First-principles data

* Co2PtSi4 [R-3m]: r2SCAN meta-GGA ω$_p$ 6.10 eV, Fermi velocity v$_F$ (rms) 6.80 ×10⁵ m/s, electrical resistivity times electron MFP 9.24 ×10⁻¹⁶ Ω m², ħω_p,min 4.12 eV, maximum plasma energy ħω_p 6.88 eV, resistivity–mean free path product along the best axis 7.38 ×10⁻¹⁶ Ω m²
* orthorhombic Sc$_2$CaS$_4$ [Pnma, #62]: r2SCAN shifted to the HSE06 gap calculated absorption threshold measured from the band-gap energy 0.50 eV, lowest photon energy with direct absorption coefficient α$_{dir}$ ≥ 10 μm⁻¹ 3.37 eV, linear absorption coefficient (direct transitions, 589 nm) 0.00 per μm, η$_{max}$ of an ideal 0.5 μm thick solar cell (direct transitions only) 6.7 %
* K2Pb2Te2S [C2/m]: r2SCAN+rVV10 mean Bader effective charge Q$_B$ of K 0.81 e, mean Bader effective charge Q$_B$ of Pb 0.73 e, mean Bader effective charge Q$_B$ of Te -0.92 e, mean Bader effective charge Q$_B$ of S -1.22 e
* BaCrN3 [Cmcm]: r2SCAN meta-GGA net magnetic moment μ 0.20 μB/atom
* orthorhombic Zn$_{13}$Au$_3$ [Amm2, #38]: r2SCAN meta-GGA absorption cross section per unit volume of a small sphere in water from 400 to 700 nm 8.8 μm²/μm³, absorption cross section per unit volume of a small sphere in water from 700 to 1350 nm 1.1 μm²/μm³
* tetragonal RhWNb$_6$ [I4/mmm, #139]: r2SCAN meta-GGA interband contribution to ε$_2$ at 0.5 eV 111, interband contribution to ε$_2$ at 0.75 eV 80, interband contribution to ε$_2$ at 1 eV 62, interband contribution to ε$_2$ at 1.25 eV 51, interband contribution to ε$_2$ at 1.5 eV 39, interband contribution to ε$_2$ at 2 eV 28
* monoclinic Au$_8$Ge$_3$Bi$_3$ [C2/m, #12]: r2SCAN meta-GGA ω$_p$ 4.86 eV, Fermi velocity v$_F$ (rms) 7.14 ×10⁵ m/s, electrical resistivity times electron MFP 15.9 ×10⁻¹⁶ Ω m², ħω_p,min 3.85 eV, maximum plasma energy ħω_p 5.44 eV, resistivity–mean free path product along the best axis 13.2 ×10⁻¹⁶ Ω m²
* ScMnFeSi2 [I-4m2]: r2SCAN meta-GGA single-crystal elastic constant C11 193 GPa, single-crystal elastic constant C12 143 GPa, single-crystal elastic constant C13 77.9 GPa, single-crystal elastic constant C33 246 GPa, single-crystal elastic constant C44 91.2 GPa, single-crystal elastic constant C66 116 GPa
* cotunnite (PbCl2) [Pnma]: r2SCAN+rVV10 shifted to the HSE06 gap long-wavelength index of refraction 2.18, electronic dielectric constant 4.75, 589 nm refractive index 2.26, long-wavelength birefringence 0.027, birefringence (λ = 589 nm) 0.029, reciprocal dispersive power 22; vs experiment: refractive index = 2.217 (293 K), electronic permittivity = 4.5 (square of refractive index)
* Zr2Ru3Ga2 [C2/m]: r2SCAN meta-GGA N(E$_F$) 0.55 per eV per atom
* tetragonal NiCa$_2$F$_6$ [P4$_2$/mnm, #136]: r2SCAN+U shifted to the HSE06 gap lowest photon energy with direct absorption coefficient α$_{dir}$ ≥ 1 μm⁻¹ 8.06 eV, calculated absorption threshold measured from the band-gap energy 1.52 eV, lowest photon energy with direct absorption coefficient α$_{dir}$ ≥ 10 μm⁻¹ 8.45 eV, linear absorption coefficient (direct transitions, 589 nm) 0.00 per μm, η$_{max}$ of an ideal 0.5 μm thick solar cell (direct transitions only) 0.0 %
* monoclinic GaInZnTe$_2$Se$_2$ [C2, #5]: r2SCAN+rVV10 average volume per atom 28.8 Å³/atom
* half-Heusler LuPdBi [F-43m]: HSE06 hybrid DFT calculated E$_g$ (with SOC) 0.00 eV
* tetragonal AlGa$_4$Rh [I4/mcm, #140]: r2SCAN meta-GGA interband contribution to ε$_2$ at 0.5 eV 61, interband contribution to ε$_2$ at 0.75 eV 45, interband contribution to ε$_2$ at 1 eV 28, interband contribution to ε$_2$ at 1.25 eV 22, interband contribution to ε$_2$ at 1.5 eV 23, interband contribution to ε$_2$ at 2 eV 26
* orthorhombic ZnNi$_6$Ti$_5$ [Immm, #71]: r2SCAN meta-GGA bulk resistivity times mean free path along the axis where the product is largest 16.8 ×10⁻¹⁶ Ω m²
* tetragonal PtRh [P4/mmm, #123]: r2SCAN meta-GGA calculated band gap E$_g$ 0.00 eV
* tetragonal PdNi$_2$Co [P4/mmm, #123]: r2SCAN meta-GGA bulk resistivity times mean free path along the axis where the product is largest 9.27 ×10⁻¹⁶ Ω m², current spin polarisation P 37 %
* tetragonal Al$_8$Pd$_4$La [I4/mmm, #139]: r2SCAN meta-GGA bulk resistivity times mean free path along the axis where the product is largest 18.9 ×10⁻¹⁶ Ω m²
* trigonal Sr$_3$Ga$_3$Ge$_2$TaO$_{14}$ [P321, #150]: r2SCAN meta-GGA hole effective mass in the ab plane 18 m₀, hole effective mass along c 2.1 m₀
* tetragonal SnAlMg$_2$ [I4/mmm, #139]: r2SCAN meta-GGA average volume per atom 20.9 Å³/atom
* Y6Pd5Zn [Cmmm]: r2SCAN meta-GGA CIELAB lightness 73, CIELAB a* 3, CIELAB b* (+ yellow, − blue) 17, CIELAB chroma 17
* monoclinic CrGe$_2$F$_6$ [C2/c, #15]: r2SCAN+U+rVV10 average Bader volume of Cr 10.4 Å3, average Bader volume of Ge 17.5 Å3, average Bader volume of F 13.6 Å3
* ScCu9Ga2 [R-3m]: r2SCAN meta-GGA V$_{zz}$(Sc) 3.00 ×10²¹ V/m², Sc-site field-gradient asymmetry parameter 0.00, abs(C$_Q$) for Sc 15.9 MHz, highest pure quadrupole resonance frequency of scandium 3.42 MHz, V$_{zz}$(Ga) -1.08 ×10²¹ V/m², Ga-site field-gradient asymmetry parameter 0.00
* monoclinic ZrPbO$_3$ [Cm, #8]: r2SCAN shifted to the HSE06 gap lowest photon energy with direct absorption coefficient α$_{dir}$ ≥ 1 μm⁻¹ 3.85 eV, calculated absorption threshold measured from the band-gap energy 0.20 eV, lowest photon energy with direct absorption coefficient α$_{dir}$ ≥ 10 μm⁻¹ 4.68 eV, linear absorption coefficient (direct transitions, 589 nm) 0.00 per μm, η$_{max}$ of an ideal 0.5 μm thick solar cell (direct transitions only) 0.2 %